According to HSE06 hybrid DFT, an O vacancy with added 2 H near the interface of amorphous ZrO2 on amorphous Al2O3 (0.1 Å into the amorphous Al2O3 from interface 1) (remark: one site in one model; a metastable level; the passivant doesn't stay bonded at the defect; the defect moves or rebonds away from this site; a nearby site is lower; a lower state of another sort isn't counted; its depth differs with its charge; this method missed its lab check) has an ε(+3/+2) − E_VBM, a-ZrO₂ of 2.82 eV.